Calculated properties

Formula & Symmetry & Case & Functional & Remark & Result \\
\hline
m-HfO2 & - & interstitial N atom, most favourable atomic arrangement for each defect charge & DFT-HSE06 & the supercell may bias an open shell's anisotropy; not checked against measurements & formation enthalpy change ΔH_f of the defect (q = +2, E_F = E_VBM) at -1.5% hydrostatic volumetric strain 84 meV; formation enthalpy change ΔH_f of the defect (q = +2, E_F = E_VBM) at +1.5% hydrostatic volumetric strain -111 meV; ΔE_form (-2% biaxial strain, (001) plane, q = +2, E_F at VBM) 167 meV; ΔE_form (+2% biaxial strain, (001) plane, q = +2, E_F at VBM) -235 meV; formation energy relative to the unstrained crystal at -1% strain under [100] uniaxial stress, charge +2, Fermi energy at the valence band edge -10 meV; formation energy relative to the unstrained crystal at +1% strain under [100] uniaxial stress, charge +2, Fermi energy at the valence band edge 3 meV \\
4H-SiC & P6_3mc & interstitial F atom, most favourable atomic arrangement for each defect charge & DFT-HSE06 & not checked against measurements & formation enthalpy change ΔH_f of the defect (q = +1, E_F = E_VBM) at -1.5% hydrostatic volumetric strain 221 meV; formation enthalpy change ΔH_f of the defect (q = +1, E_F = E_VBM) at +1.5% hydrostatic volumetric strain -215 meV; ΔE_form (-2% biaxial strain, (001) plane, q = +1, E_F at VBM) 191 meV; ΔE_form (+2% biaxial strain, (001) plane, q = +1, E_F at VBM) -18 meV; change in defect formation energy at -1% strain under uniaxial stress along [100] for charge state +1, most favorable orientation, Fermi level at the VBM 85 meV; change in defect formation energy at +1% strain under uniaxial stress along [100] for charge state +1, most favorable orientation, Fermi level at the VBM 12 meV \\